First-principles data

PtTe (space group P6_3/mmc) was studied in rSCAN, where its formation energy per atom equals -0.2 eV/atom.

Within DFT-PBEsol, MgCrF5 (space group C2/c) (spins up-up-down-down) is found to have a net magnetic moment μ of 0.0 μB per atom.

Within TPSS, CaHfN2 (space group Imma) (P-1 ordering) is found to have a theoretical E_gap of 0.0 eV.

Within MACE-MPA-0 (machine-learned potential), VHg (space group R-3m) (remark: not the ground state) is found to have a formation energy per atom of 0.5 eV/atom.

Co4Ga (space group I4/m) (spins ferromagnetic) was studied in DFT (r2SCAN), where its DOS near EF (about ±0.4 eV) equals 0.706 states/eV per atom, its spin polarisation near the Fermi level equals -56.37 % and its largest local magnetic moment (spin contribution) equals 1.731 μB.

Within DFT (LDA), ScCrO4 (space group I4_1/amd) (I41/amd symmetry prior to optimization) is found to have a DOS near EF (about ±0.4 eV) of 0.441 states/eV per atom, a spin polarisation near the Fermi level of 78.86 % and a largest local magnetic moment (spin contribution) of 0.819 μB.

HfVMo2N4 (space group P3m1) was studied in PET-MAD-S 1.6 (machine-learned potential), where its elastic tensor component C44 equals 229.9 GPa, its Poisson's ratio from the Hill-averaged bulk and shear moduli equals 0.253, its polycrystalline longitudinal elastic wave velocity vl equals 7.324 km/s, its polycrystalline transverse sound velocity equals 4.212 km/s and its Debye characteristic temperature from elastic data equals 643.1 K.

Within DFT (r2SCAN), SnGe11 (space group C222) is found to have a mean atomic volume of 24 A^3/atom.